{"compound": "bare monoclinic HfO2(-111)", "system": "F atom (in F5Mo; bonded to Mo; one of 2 alike) of the adsorbed product of the step MoF6 → MoF5* + F*, coverage 0.76 per nm²", "method": "HSE06 ΔSCF on r2SCAN+rVV10 geometries", "remark": "not checked against measurements; the product may have lower forms", "F 1s binding energy shift relative to F bonded to Mo in gas-phase MoF₆ [eV]": -3.33}
{"compound": "α-Al₂O₃ (surface orientation (0001), no adsorbates)", "system": "ordered monolayer of the carboxylic acid C5H10O2 (R-COOH → RCOO* + H*, R = butyl, H* on a surface anion), grafting density 5.11 molecules/nm², 1 per simulation cell", "method": "optB88-vdW on rev-vdW-DF2 geometries", "remark": "this kind of calculation missed its lab check; such changes were mostly too negative", "work function shift ΔΦ on coating (vacuum-level step, excluding band bending) [eV]": -0.35}
{"compound": "SiCl₃CH₃* → CH₃* + SiCl₃* on Ru(0001)", "method": "harmonic transition-state theory on optB88-vdW//rev-vdW-DF2", "remark": "the same calculation in rev-vdW-DF2 missed its lab check on barriers; further bonds break past the saddle", "log10 k_fwd (s⁻¹) at 200 °C": 6.0, "log10 k_fwd (s⁻¹) at 300 °C": 7.0, "log10 k_fwd (s⁻¹) at 400 °C": 7.7, "log₁₀(k_−1/s⁻¹), reverse step, per site with θ = 1 for each reacting adsorbate, T = 300 °C": -3.7, "reactive sticking coefficient at 300 °C (log10)": -3.3}
{"compound": "the transition state of the gas-phase abstraction SiHCl3 + CF3 → SiCl3 + CHF3", "system": "doublet path", "method": "ωB97X-D3(BJ)", "distance between the Si and H atoms of the bond being broken [Å]": 1.60, "Mayer bond order of the breaking Si–H bond": 0.68, "length of the developing carbon–hydrogen bond [Å]": 1.55, "Mayer bond index for the forming C-H bond": 0.31}